Calculated properties

C13H13BrN2O5 [P2_1]
functional: r2SCAN+rVV10
nearest-neighbour H–N distance: 1.01 angstrom
nearest-neighbour C–H distance: 1.08 angstrom
nearest-neighbour O–N distance: 1.22 angstrom
nearest-neighbour C–O distance: 1.24 angstrom
nearest-neighbour C–N distance: 1.34 angstrom
NN C–C separation: 1.38 angstrom

CaNiSn2 intermetallic [P2_1/m]
functional: DFT (r2SCAN)
maximum ρλ over the transport axes: 19.2 ×10⁻¹⁶ Ω m²

barium platinum bromide Ba4Pt2Br [R-3m]
functional: r2SCAN+rVV10
ωp: 2.37 eV
√⟨v_F²⟩: 4.30 ×10⁵ m/s
bulk resistivity × electron mean free path: 38.7 ×10⁻¹⁶ Ω m²
minimum unscreened plasma frequency: 1.10 eV
maximum plasma frequency: 2.79 eV
ρλ product along the best axis: 28.5 ×10⁻¹⁶ Ω m²

ordered Ba3BiAs0.5P0.5 [P2_1/c]
functional: r2SCAN+rVV10
pressure coefficient of the band gap dE_g/dP: 13.3 meV/GPa
calculated bandgap volume deformation potential αV: -0.37 eV
calculated aV (lowest direct gap): -0.37 eV
hydrostatic bulk modulus: 27.5 GPa